First-principles data

According to rVV10, As$_4$SO$_3$ (P1, no. 1) (remark: doubtful: the gap is so narrow that the bands may be inverted) has a CBM effective mass of 0.67 mₑ. At the vdW-DF2 level, ordered AlP$_{0.4}$As$_{0.6}$ (I$\bar{4}$m2, no. 119) (remark: doubtful) shows a CBM effective mass of 0.12 mₑ. At the LMBJ level, Sr2Sc2O5 (C2/m) (remark: doubtful) shows a CBM effective mass of 2.56 mₑ. According to r2SCAN+D3(BJ)-ATM, In2GaAl2Sb5 (R3m) (remark: doubtful: the gap is so narrow that the bands may be inverted) has a CBM effective mass of 0.05 mₑ. According to r2SCAN meta-GGA, Cu$_2$ZnI$_4$ (I$\bar{4}$2m, no. 121) has a CBM effective mass of 0.27 mₑ. At the r2SCAN meta-GGA level, Ca$_4$Cl$_5$F$_3$ (Pm, no. 6) shows a CBM effective mass of 1.05 mₑ. According to HSE06 hybrid DFT, CsRb2InBr3Cl (Pm) has a CBM effective mass of 0.68 mₑ. At the HSEsol level, B$_2$NP (P3m1, no. 156) shows a CBM effective mass of 0.38 mₑ. According to rMS-RPBEl, Al5As2Sb3 (R3m) has a CBM effective mass of 0.14 mₑ. At the BLYP level, MgHgS2 (I-42d) shows a CBM effective mass of 0.18 mₑ. According to rSCAN, LiTaPtZn (F$\bar{4}$3m, no. 216) has a CBM effective mass of 0.34 mₑ. At the DFT-LDA level, ordered AlAs$_{0.5}$Sb$_{0.5}$ (P$\bar{4}$m2, no. 115) shows a CBM effective mass of 0.14 mₑ. At the TASK level, Mg$_2$Pb$_3$S$_4$Se (R3m, no. 160) shows a CBM effective mass of 0.78 mₑ. At the HSE06+D3(BJ) level, CuAu3F8 (C2/m) shows a CBM effective mass of 2.38 mₑ. At the DFT (PBEsol) level, LiAlS$_2$ (lithium aluminum disulfide) (R$\bar{3}$m, no. 166) shows a CBM effective mass of 0.50 mₑ. According to r2SCAN+D3(BJ), In2Ga2STe2Se (Pm) (remark: doubtful) has a CBM effective mass of 0.20 mₑ.